Crystal  Case  Functional  E_pot(t = 7.62 fs) − E_pot(perfect crystal) [eV]  E_pot(t = 12.51 fs) − E_pot(perfect crystal) [eV]  E_pot(t = 17.49 fs) − E_pot(perfect crystal) [eV]  E_pot(t = 25.22 fs) − E_pot(perfect crystal) [eV]  E_pot(t = 36.23 fs) − E_pot(perfect crystal) [eV]  E_pot(t = 54.71 fs) − E_pot(perfect crystal) [eV]
antimony telluride  Te primary knock-on atom (PKA), tetradymite structure, bonded to 3 Sb, 140-atom cell at 0 K, at r2SCAN+rVV10's lattice, kicked along [-0.48 1 -0.52 -0.01], 46° from pointing at a bonded neighbour, on a line that passes 0.2 Å from the Te atom 4.3 Å ahead, one trajectory after a recoil of 14.3 eV  r2SCAN molecular dynamics  0.24  0.64  1.26  2.44  3.58  6.02